Computed values

* W$_{3}$Mo$_{3}$Al$_{2}$ [Pmm2]: EAM (force field) volume per atom 16.6 Å³/atom
* V$_{4}$Pd$_{3}$ [P6/mmm]: GGA-PBEsol volume per atom 14.1 Å³/atom
* PdGeS$_{2}$Se [C2/m], substitutional O impurity at the S site (OS) (2-fold site), 1 out of 12: rVV10 calculated maximum gap around the Fermi energy 0.873 eV, calculated energy gap between occupied and unoccupied states 0.873 eV
* HfSSe [C2/c], free-standing 2D crystal, 1 ML: r²SCAN valence band maximum below the vacuum level 6.21 eV
* Hf$_{2}$Zr$_{2}$TaS$_{10}$ [P$\bar{3}$m1], neutral S vacancy (VS) (site 5 of 5), 45-atom supercell, elemental reference states: r²SCAN (remark: doubtful: it includes the strain energy of another functional's geometry) formation energy 4.29 eV
* Sr$_{2}$Pt$_{3}$AgSb$_{4}$ [C222], substitutional Ba impurity at the Sr site (BaSr), 1 out of 6: OFR2 DOS within ~0.4 eV of E$_{F}$ 0.386 states/eV per atom
* CaTlI$_{3}$, substitutional Hg impurity at the Tl site (HgTl) in a sheet, 1 out of 6: HSE12 calculated maximum gap around the Fermi energy 2.034 eV, calculated energy gap between occupied and unoccupied states 1.278 eV, total magnetic moment per cell 1 μB, largest atomic spin magnetic moment 0.407 μB
* Ta$_{3}$Ge$_{2}$ [P4/mbm]: HSE calculated energy gap 0.00 eV
* Ru$_{3}$Ni(11$\bar{2}$0) surface [P$\bar{6}$m2], 8.0-Å-thick slab: HSE DOS within ~0.2 eV of E$_{F}$ 0.787 states/eV per atom
* AlGaGe$_{2}$Se$_{2}$ [P2/m]: DFT-LDA CBM effective mass 0.09 m0
* Mg$_{3}$YSc$_{3}$(0001) surface [P6$_{3}$/m], 13.1-Å-thick slab: r²SCAN+D3(BJ)-ATM work function 3.75 eV
* Mg3In2O6 [R3m], Zn substituting for In (5-fold site), 1 in 6: HSE calculated energy gap between occupied and unoccupied states 1.637 eV, total magnetic moment per cell 1 μB, largest atomic spin magnetic moment 0.652 μB
* MnFe [P$\bar{6}$m2]: N12 DOS within ~0.2 eV of E$_{F}$ 1.261 states/eV per atom, average v$_{F}$ 3.402 10⁵ m/s
* YTl2InBr6 [R3], Pb substituting for In, 1 in 4: DD-r²SCANH (remark: doubtful) calculated maximum gap around the Fermi energy 2.585 eV
* Sr$_{2}$Au$_{4}$Al$_{3}$Ge [P$\bar{4}$m2], neutral Al antisite on the Ge site (AlGe), 40-atom host supercell: HSE DOS within ~0.4 eV of E$_{F}$ 0.349 states/eV per atom
* AgAuTe [C2/m], substitutional S impurity at the Te site (STe), 12.5% S doping: vdW-DF3-opt2 DOS within ~0.4 eV of E$_{F}$ 0.209 states/eV per atom
* Mg$_{4}$HfSnO$_{8}$ [F$\bar{4}$3m], substitutional Bi impurity at the Sn site (BiSn), 1 out of 4: PET-OMat-S (machine-learned potential) energy of substitution 2.27 eV
* Ir$_{2}$RhPt [P4/mmm], neutral Rh antisite on the Ir site (RhIr), 32-atom host supercell: HSE12s DOS within ~0.4 eV of E$_{F}$ 1.004 states/eV per atom
* CrIr3 [Pm-3m], (311) surface, 4.6 Å film: GGA-PBEsol γ$_{surf}$ 3.43 J/m2
* Ti$_{6}$PtIn [Pm$\bar{3}$], neutral O at an interstitial site ($\mathrm{O_{i}}$), 32-atom supercell, elemental reference states: HSE (remark: doubtful: it includes the strain energy of another functional's geometry) formation energy -4.10 eV
* Sn$_{3}$Si$_{4}$C$_{3}$ [Cm]: HSE12 calculated energy gap 0.00 eV
* Au$_{3}$In$_{4}$Sn$_{2}$ [I$\bar{4}$m2]: HISS (remark: doubtful) DOS within ~0.4 eV of E$_{F}$ 0.304 states/eV per atom
* IrCu$_{2}$Al$_{4}$ [Cmmm], neutral Cu vacancy (VCu), 28-atom supercell, elemental reference states: GGA-PBEsol formation energy 0.90 eV
* VNbO$_{4}$(010) surface [Pbcn], 17.2-Å-thick slab: WC DOS within ~0.2 eV of E$_{F}$ 0.467 states/eV per atom, degree of spin polarisation around E$_{F}$ 99.76 %, largest atomic spin magnetic moment 1.694 μB
* CoNiCuAl$_{3}$ [P4mm]: GGA-PBEsol lowest ω$_{opt}$(Γ) (< 0 if imaginary) 134.4 1/cm
* Ti$_{4}$MoBi(110) surface [C2/m], 12.9-Å-thick slab: PET-MAD-S 1.6 (machine-learned potential) γ$_{surf}$ 1.60 J/m2
* MgCd$_{4}$S$_{5}$(11$\bar{2}$0) surface [R3m], 4.1-Å-thick slab: HSE ⟨d$_{NN}$⟩ 2.433 Å, slab thickness between the outermost nuclei 2.448 Å, smallest interatomic separation 2.360 Å
* TiMo$_{6}$Co [C2/m], neutral Co antisite on the Mo site (CoMo) (next to 2 Co, 10 Mo and 2 Ti), 24-atom supercell, elemental reference states: GGA-PBEsol formation energy 0.33 eV
* Ga$_{5}$AlN$_{3}$As$_{3}$(10$\bar{1}$0) surface [P31m], 5.3-Å-thick slab: r²SCAN ⟨d$_{NN}$⟩ 2.026 Å, slab thickness between the outermost nuclei 4.520 Å, smallest interatomic separation 1.863 Å
* Pt$_{2}$Zn$_{3}$Sn$_{2}$ [P6$_{3}$/mmc]: MS0 DOS within ~0.4 eV of E$_{F}$ 0.267 states/eV per atom
* ZnCdN$_{12}$ [P1]: r²SCAN crystallographic density D$_{x}$ 2.754 g/cm3, ⟨d$_{NN}$⟩ 1.304 Å, length of lattice vector a 5.571 Å, lattice parameter b 6.193 Å, lattice parameter c 7.277 Å, average distance between Zn and its 4 nearest neighbours 1.986 Å
* Hf$_{2}$Zr$_{2}$NbN$_{5}$ [Imm2]: GGA-PBEsol length of lattice vector a 3.175 Å, lattice parameter b 4.505 Å, lattice parameter c 15.91 Å, crystallographic density D$_{x}$ 10.25 g/cm3, ⟨d$_{NN}$⟩ 2.228 Å, smallest interatomic separation 2.198 Å